Computed values

HSE06 run on Ca6Ge8SbO24 (#1) finished: calculated band gap = 3.06 eV
HSE06 run on Y4GaO6(AsO4) (#9) finished: calculated band gap = 5.38 eV
DD-r2SCANH with spin-orbit coupling run on Sb3AsI12Br8Cl24 (#2) finished: calculated band gap = 1.80 eV
DD-r2SCANH with spin-orbit coupling run on Zn2Sn3Ta2O13 (#2) finished: calculated band gap = 4.95 eV
HSE06 run on NaInGeSe4 (Pnma) finished: calculated band gap = 2.28 eV
r2SCAN+rVV10 run on ZrTiSi4(BH4)8F16 (#21) finished: calculated band gap = 4.47 eV
HSE06 run on Be5TiN4 (#57) finished: calculated band gap = 1.40 eV
HSE06 run on CeCmO4 (#123) finished: calculated band gap = 1.36 eV